CsNaAg4Te3 (P4/mmm, no. 123) | r2SCAN+rVV10 | theoretical density: 6.53 g cm⁻³ | energy above the convex hull of competing phases: 42 meV per atom | E_coh: 2.94 eV/atom
Co2PO4 (I-42d, no. 122) | r2SCAN | theoretical density: 4.54 g cm⁻³ | E_coh: 5.02 eV/atom
RhPdGa (Pnma) | r2SCAN | theoretical density: 10.93 g cm⁻³ | energy above the convex hull of competing phases: 12 meV per atom | E_coh: 4.68 eV/atom | total density of states (TDOS) at E_F: 0.54 per eV per atom
Ti2B5 (R-3m) | r2SCAN | theoretical density: 4.36 g cm⁻³ | energy above the convex hull of competing phases: 405 meV per atom | E_coh: 6.31 eV/atom | total density of states (TDOS) at E_F: 0.23 per eV per atom [measured: Ti2B5 (hexagonal, P63/mmc): density = 4.63 g/cm³ (theoretical density)]
YFe3CoB4 (P21/m), no spin | r2SCAN | theoretical density: 6.92 g cm⁻³ | E_coh: 5.59 eV/atom | total density of states (TDOS) at E_F: 0.202 per eV per atom
LuYOs6B4 (P6/mmm, no. 191) | r2SCAN | theoretical density: 15.17 g cm⁻³ | energy above the convex hull of competing phases: 86 meV per atom | E_coh: 7.20 eV/atom | total density of states (TDOS) at E_F: 0.47 per eV per atom
ScAsSe (P4/nmm, no. 129) | r2SCAN | theoretical density: 5.62 g cm⁻³ | energy above the convex hull of competing phases: 64 meV per atom | E_coh: 4.53 eV/atom | total density of states (TDOS) at E_F: 0.14 per eV per atom
PbPt3Se5 (P31m) | r2SCAN | theoretical density: 9.99 g cm⁻³ | energy above the convex hull of competing phases: 54 meV per atom | E_coh: 4.04 eV/atom | total density of states (TDOS) at E_F: 0.31 per eV per atom
RbCuSc2Te4 (Cmcm, no. 63) | PBE | theoretical density: 5.19 g cm⁻³ | energy above the convex hull of competing phases: 45 meV per atom | E_coh: 3.76 eV/atom
Ca3BN3 (P4/mmm, no. 123) | PBE | theoretical density: 2.77 g cm⁻³ | energy above the convex hull of competing phases: -46 meV per atom | E_coh: 5.04 eV/atom
TlMnHI2 (P4/mmm, no. 123) | r2SCAN+U+rVV10 | theoretical density: 6.25 g cm⁻³
Be5Cl4F6 (P-4, no. 81) | r2SCAN | theoretical density: 1.65 g cm⁻³ | energy above the convex hull of competing phases: 14 meV per atom | E_coh: 4.69 eV/atom